DFT results

Compound  Space group  System  Theory  Remark  Result
CaScCu2Pb2  P-3m1  -  HSE06  -  N(E) within ~0.2 eV of E_F 0.353 states/eV per atom; G_VRH 32.86 GPa; Hill-averaged Young's modulus 82.41 GPa; second-order elastic constant C11 133.4 GPa; second-order elastic constant C12 38.85 GPa; second-order elastic constant C13 31.31 GPa
B5N4P  Imm2  -  PET-OMAD-S (machine-learned potential)  -  V/N 6.9 Å³/atom
CaZrCo2  P4/mmm  same cell size and shape as CaZrIr2  LDA  doubtful  mean Fermi speed 2.322 10⁵ m/s
cubic CdO2  -  -  PBEsol  -  V/N 12.4 Å³/atom
MgPb2SSe2  Cmc2_1  -  BLYP  doubtful: it relaxed to a cell whose proportions differ from the given one's by over 8%  V/N 33.1 Å³/atom
Be4CdTe5  I-4m2  -  PET-OMat-S (machine-learned potential)  -  ΔE_f -0.36 eV/atom
Y2SiTe  P4/mmm  -  HSEsol  -  N(E) within ~0.2 eV of E_F 0.188 states/eV per atom; mean Fermi speed 6.170 10⁵ m/s; G_VRH 40.26 GPa; Hill-averaged Young's modulus 102.0 GPa; second-order elastic constant C11 115.7 GPa; second-order elastic constant C12 79.52 GPa
CaLaZnIn  Imm2  -  PBEsol+D3(BJ)+U  -  N(E) within ~0.4 eV of E_F 0.603 states/eV per atom